Computed values

Crystal	System	Theory	Remark	Result
the aqueous cleavage of the Si-Si bond of Si(OH)-Si across the dimer of a nine-atom cage cut from Si(100) and capped with H (a cluster model of silicon) by F⁻	3 further explicit waters, etchant at 1 mol/L, associative path	ωB97M-V/SMD//B3LYP-D4	this method missed its lab check	TS1 electronic energy relative to the free reactants (Si-F bond forms) -38.4 kJ mol⁻¹
the aqueous cleavage of the Si-Si bond of SiH(OSiH3)(SiH3)-SiH3 (a cluster model of silicon's native oxide) by F⁻ with NH4⁺	3 further explicit waters, etchant at 1 mol/L, its parts already together, associative path	ωB97M-V/SMD//B3LYP-D4	this method missed its lab check; no saddle was found, so a constrained structure stands in for it	TS1 electronic energy relative to the free reactants (Si-F bond forms) -17.8 kJ mol⁻¹; second-transition-state electronic energy ΔE measured from the isolated reactants (Si–Si bond scission) 12.6 kJ mol⁻¹